First-principles data

Crystal & Space group & System & Functional & Remark & Result \\
\hline
Ti & P63/mmc & randomly placed Al atoms on Ti sites, 6.2 per 100 lattice sites, atoms at rest, averaged over directions & r2SCAN + Kubo-Greenwood on PBEsol geometries & not checked against measurements & residual electrical resistivity 86.5 micro-ohm cm; specific residual resistivity of the defects ρ$_0$/c 14 μΩ cm per % of sites \\
amorphous SiO2 with 4.1 OH per nm² & - & inhibitor layer of (3-aminopropyl)triethoxysilane (bound by APTES + H* → SiC7H18NO2* + C2H6O), 1.45 nm² cell, 0.7 molecules per nm² & r2SCAN+rVV10 & one patch of a glass that a learned potential made; the slab has a lower form & mean d_Si-O at the adsorbate-surface interface 1.63 Å; average total Bader charge of the largest chemisorbed fragment of a molecule 1.00 e; difference in cell dipole moment, inhibited minus uninhibited surface (positive if its positive end points outward) 0.38 e Å \\
3C-SiC (F-43m) with B on 3.12% of the C sites (1.5×10²¹ cm⁻³) & - & periodic array of neutral dopants, at the undoped r2SCAN lattice, no spin-orbit coupling & r2SCAN meta-GGA & not checked against measurements & energy of the lowest minority-spin VBM-derived level relative to the undoped VBM -0.453 eV; spectral weight of the lowest-lying minority-spin level derived from the valence-band edge 27 %; ΔE on doping, 2nd-lowest split VBM level (minority spin) 0.319 eV; spectral weight of the next-to-lowest minority-spin level formed by the splitting of the top of the valence band 72 % \\
amorphous Ga-Zn oxide (Ga:Zn = 1:5) & - & O atom (bonded to 1 Ga and 2 Zn; to 4 Zn without the defect; 2.62 Å from the defect) at an O vacancy holding one H (charge +1; as H on metal; the missing O was bonded to 2 Ga and 1 Zn; nearest metals Ga at 1.7 Å, Zn at 1.8 Å, Ga at 3.0 Å, Zn at 3.5 Å and Zn at 3.5 Å) & r2SCAN meta-GGA & such values missed their lab check; a learned potential made the glass; includes a lasting rearrangement of the glass & C_Q(¹⁷O) 4.52 MHz; EFG asymmetry parameter η 0.74 \\
bare NiSi(010), in the setting Pnma, whose b is the shortest axis & - & surface Si atom (bonded to 4 Ni and Si, and to C of the adsorbate; level with the adsorbate-free surface's top heavy atom; one of 2 alike) beside reacted GaMe3 (split into CH3Ga (on Ni and Si) and 2 × CH3 (on Si)), coverage 0.89 per nm² & RPBE ΔSCF on r2SCAN+rVV10 geometries & its lab check passed, but had no case like this; the thin slab distorts; the surface is metastable, as it has a lower form; other products may be lower & silicon 2p3/2 electron binding energy below the Fermi level after calibration against a single experimental peak 99.38 eV; binding energy offset of the silicon 2p3/2 photoemission peak from the substrate's own peak -0.30 eV \\
a-InGaZnO$_4$ & - & O atom (bonded to 2 In, 1 Ga and 1 Zn; 3.43 Å from the defect) at an O vacancy holding one H (charge +1; as H on metal; the missing O was bonded to 1 In, 1 Ga and 1 Zn; nearest metals Zn at 2.0 Å, Ga at 2.0 Å, In at 2.5 Å, Ga at 2.7 Å and Ga at 3.1 Å) & r2SCAN meta-GGA & not checked against measurements; a learned potential made the glass; without the cell's charged background, about 0.2 eV higher per unit of positive charge; with the core hole its sign may differ & initial-state O 1s binding energy relative to the average for oxygen in the defect-free film 0.11 eV; O 1s binding energy shift without final-state effects, relative to the same atom in the absence of the defect 0.06 eV \\
bare Ru(0001) & - & HfCl4 adsorbed on a full inhibitor layer of 2,2,6,6-tetramethyl-3,5-heptanedione (enol) (bound by Hthd → C11H19O2* + ½ H2; 1.9 per nm²), 1.57 nm² cell & transition-state theory on r2SCAN+rVV10 & not checked against measurements; with estimated vibrations & E$_a$(molecular desorption, 250 °C) in the Arrhenius rate law 0.40 eV; log10 of the pre-exponential factor for molecular desorption in s⁻¹ at 250 °C 16.5; log10 of the rate constant for non-dissociative desorption in s⁻¹ at 150 °C 11.6; log10 of the rate constant for non-dissociative desorption in s⁻¹ at 250 °C 12.6 \\
3-layer stack of α-In2Se3 (fourfold side down) in AbBcA BcCaB CaAbC stacking & - & atomic planes listed from the bottom, A/B/C for anions and a/b/c for cations & r2SCAN+rVV10 & - & lattice constant (fixed at the monolayer value) 4.028 Å \\